[DD-PBE0 on HSE06 geometries] hexagonal gallium nitride, interstitial rhodium atom, charge +1, spin 1, about C3v symmetry, nucleus: Ga with 4 N at 1.94 to 1.96 Å, 3.95 Å from the atom with the most spin, mean of 3 alike: quadrupole coupling eQVzz/h of ⁶⁹Ga = 7.23 MHz, net spin on the atom (in its Voronoi cell) = 0.011 electrons